Simulation summary

crystal	space group	system	method	remark	result	lab value
NaSn	P4/mmm	lattice fixed to that of NaBi	r²SCAN	doubtful: the k-mesh, or the interpolation on it, may be too coarse	electronic density of states near the Fermi level (within about 0.2 eV) 0.495 states/eV per atom	-
CsCl-type CoAl	-	(111) biaxial strain, ε<sub>∥</sub> = +2.25%, ε<sub>⊥</sub> = 0	r²SCAN	-	electronic density of states near the Fermi level (within about 0.2 eV) 0.392 states/eV per atom; Fermi velocity averaged over the Fermi surface 3.037 10⁵ m/s; ħω_p (directional average) 3.658 eV; ħω_p,ab 3.662 eV; Drude plasma energy ħω_p along the c axis 3.649 eV; orientation-averaged ρλ product 20.32 10⁻¹⁶ Ω m²	-
ZrCu	P4/nmm	-	GGA-PBEsol	-	electronic density of states near the Fermi level (within about 0.2 eV) 0.587 states/eV per atom; Fermi velocity averaged over the Fermi surface 4.965 10⁵ m/s; ħω_p (directional average) 5.021 eV; ħω_p,ab 5.256 eV; Drude plasma energy ħω_p along the c axis 4.515 eV; orientation-averaged ρλ product 10.59 10⁻¹⁶ Ω m²	-
CuAl<sub>2</sub>	P-3m1	lattice fixed to that of NiAl<sub>2</sub>	GGA-PBEsol	-	electronic density of states near the Fermi level (within about 0.2 eV) 0.223 states/eV per atom	-
LiAl<sub>3</sub>	Pm-3m	lattice fixed to that of RhAl<sub>3</sub>	r²SCAN	-	electronic density of states near the Fermi level (within about 0.2 eV) 0.284 states/eV per atom; Fermi velocity averaged over the Fermi surface 12.34 10⁵ m/s	-
L10 AuCu	P4/mmm	+0.5% biaxial strain in the (001) plane	GGA-PBEsol	-	electronic density of states near the Fermi level (within about 0.2 eV) 0.311 states/eV per atom; Fermi velocity averaged over the Fermi surface 10.93 10⁵ m/s; ħω_p (directional average) 8.469 eV; ħω_p,ab 8.511 eV; Drude plasma energy ħω_p along the c axis 8.384 eV; orientation-averaged ρλ product 7.920 10⁻¹⁶ Ω m²	-
In<sub>2</sub>Ni	I4/mcm	-	LDA	doubtful	electronic density of states near the Fermi level (within about 0.2 eV) 0.435 states/eV per atom	-
CaPd<sub>2</sub>P<sub>2</sub>	I4/mmm	-	r²SCAN	-	electronic density of states near the Fermi level (within about 0.2 eV) 0.351 states/eV per atom; ħω_p (directional average) 5.086 eV; ħω_p,ab 4.453 eV; Drude plasma energy ħω_p along the c axis 6.160 eV; orientation-averaged ρλ product 13.28 10⁻¹⁶ Ω m²; ρλ figure of merit for basal-plane transport 16.39 10⁻¹⁶ Ω m²	-
AlB2-type YB<sub>2</sub>	P6/mmm	-	GGA-PBEsol	-	electronic density of states near the Fermi level (within about 0.2 eV) 0.332 states/eV per atom; Fermi velocity averaged over the Fermi surface 5.980 10⁵ m/s; Voigt–Reuss–Hill shear modulus 159.3 GPa; Hill Young's modulus E<sub>H</sub> 365.7 GPa; c<sub>11</sub> 378.9 GPa; c<sub>12</sub> 48.82 GPa	-
hcp La	-	-	GGA-PBEsol	-	electronic density of states near the Fermi level (within about 0.2 eV) 1.831 states/eV per atom; Fermi velocity averaged over the Fermi surface 3.395 10⁵ m/s	-
LaAuGe	P63mc	at 2 GPa	r²SCAN	doubtful	electronic density of states near the Fermi level (within about 0.2 eV) 0.172 states/eV per atom	-
RuCu<sub>2</sub>Al	F-43m	-	AM05	doubtful	electronic density of states near the Fermi level (within about 0.2 eV) 0.372 states/eV per atom	-
Rh	-	-	SCAN	-	electronic density of states near the Fermi level (within about 0.2 eV) 1.194 states/eV per atom; Fermi velocity averaged over the Fermi surface 6.532 10⁵ m/s	-
Hf<sub>2</sub>Ge	I4/mcm	6 GPa	PW91	-	electronic density of states near the Fermi level (within about 0.2 eV) 0.381 states/eV per atom	-
TaVN2	Pmm2	on the lattice of TaNbN2	GGA-PBEsol	-	electronic density of states near the Fermi level (within about 0.2 eV) 0.096 states/eV per atom	-
TiAgGa<sub>2</sub>	P-6m2	-	vdW-DF2	-	electronic density of states near the Fermi level (within about 0.2 eV) 0.556 states/eV per atom; Fermi velocity averaged over the Fermi surface 3.622 10⁵ m/s	-
TiPd<sub>2</sub>Sn	Fm-3m	lattice fixed to that of TiNi<sub>2</sub>Sn	LDA	-	electronic density of states near the Fermi level (within about 0.2 eV) 0.582 states/eV per atom; Fermi velocity averaged over the Fermi surface 3.564 10⁵ m/s	-
ordered Zr<sub>0.5</sub>Ti<sub>0.5</sub>N	R-3m	-	GGA-PBEsol	-	electronic density of states near the Fermi level (within about 0.2 eV) 0.388 states/eV per atom; Fermi velocity averaged over the Fermi surface 6.861 10⁵ m/s	-
Cu3OI	Pm-3m	-	PBEsol+D3(BJ)	-	electronic density of states near the Fermi level (within about 0.2 eV) 0.287 states/eV per atom	-
Hf<sub>2</sub>MoC<sub>2</sub>N	I4mm	-	GGA-PBEsol	-	electronic density of states near the Fermi level (within about 0.2 eV) 0.349 states/eV per atom; Voigt–Reuss–Hill shear modulus 183.9 GPa; Hill Young's modulus E<sub>H</sub> 455.6 GPa; c<sub>11</sub> 558.5 GPa; c<sub>12</sub> 245.7 GPa; c<sub>13</sub> 108.6 GPa	-
hcp Os	-	(0001)-plane biaxial strain: +1.6%	PBEsol+SOC	-	electronic density of states near the Fermi level (within about 0.2 eV) 0.619 states/eV per atom; Fermi velocity averaged over the Fermi surface 7.338 10⁵ m/s	-
zeta′-Au<sub>5</sub>Sn	-	-	optB86b-vdW	-	electronic density of states near the Fermi level (within about 0.2 eV) 0.282 states/eV per atom	-
Cu	-	(001)-plane biaxial strain: +1.6%	GGA-PBE	-	electronic density of states near the Fermi level (within about 0.2 eV) 0.304 states/eV per atom; Fermi velocity averaged over the Fermi surface 10.89 10⁵ m/s; ħω_p (directional average) 8.909 eV; ħω_p,ab 8.922 eV; Drude plasma energy ħω_p along the c axis 8.883 eV; orientation-averaged ρλ product 6.821 10⁻¹⁶ Ω m²	unstrained Cu (Fm-3m): plasma energy 8.88 eV (Drude fit to measured dielectric function), plasma energy 9.04 eV (unscreened Drude value), plasma energy 9 eV (approximate, Drude plasma energy)
shandite-type Ni3Sn2S2	R-3m	+2.4% uniaxial strain along [0001], other dimensions held	LDA	-	electronic density of states near the Fermi level (within about 0.2 eV) 0.547 states/eV per atom; ΔE vs. the undeformed cell 5.229 meV/atom; uniaxial stress σ (positive in tension) 4.062 GPa	-
TaNbCN	P3m1	-	r2SCAN+D3(BJ)	-	electronic density of states near the Fermi level (within about 0.2 eV) 0.554 states/eV per atom; Fermi velocity averaged over the Fermi surface 3.590 10⁵ m/s; ħω_p (directional average) 4.375 eV; ħω_p,ab 4.013 eV; Drude plasma energy ħω_p along the c axis 5.019 eV; orientation-averaged ρλ product 11.38 10⁻¹⁶ Ω m²	-
TaMo	Pm-3m	lattice fixed to that of WMo	GGA-PBEsol	-	electronic density of states near the Fermi level (within about 0.2 eV) 0.523 states/eV per atom; Voigt–Reuss–Hill shear modulus 109.1 GPa; Hill Young's modulus E<sub>H</sub> 292.2 GPa; c<sub>11</sub> 490.4 GPa; c<sub>12</sub> 209.1 GPa; c<sub>44</sub> 92.00 GPa	-
TaNbN	P4/nmm	-	RPBE	-	electronic density of states near the Fermi level (within about 0.2 eV) 0.585 states/eV per atom	-
WVN<sub>2</sub>	P-6m2	-	r2SCAN+rVV10	-	electronic density of states near the Fermi level (within about 0.2 eV) 0.468 states/eV per atom; Fermi velocity averaged over the Fermi surface 4.587 10⁵ m/s	-
antifluorite Mg<sub>2</sub>Pb	-	-	GGA-PBEsol	-	electronic density of states near the Fermi level (within about 0.2 eV) 0.098 states/eV per atom; Voigt–Reuss–Hill shear modulus 22.76 GPa; Hill Young's modulus E<sub>H</sub> 57.18 GPa; c<sub>11</sub> 65.39 GPa; c<sub>12</sub> 25.92 GPa; c<sub>44</sub> 25.04 GPa	shear modulus 28.4 GPa (Voigt average from measured stiffnesses), Young's modulus 68.2 GPa, C11 71.7 GPa, C12 22.1 GPa, C44 30.9 GPa
δ-TiH2	Fm-3m	-	GGA-PBEsol	-	electronic density of states near the Fermi level (within about 0.2 eV) 0.562 states/eV per atom; Fermi velocity averaged over the Fermi surface 1.947 10⁵ m/s	-
Pb<sub>2</sub>ZnSTe<sub>2</sub>	P-3m1	lattice fixed to that of Pb<sub>2</sub>SnSTe<sub>2</sub>	LDA	-	electronic density of states near the Fermi level (within about 0.2 eV) 0.021 states/eV per atom	-
Au3Pb	Pm-3m	on the lattice of Pd3Pb	PBEsol+SOC	-	electronic density of states near the Fermi level (within about 0.2 eV) 0.337 states/eV per atom	-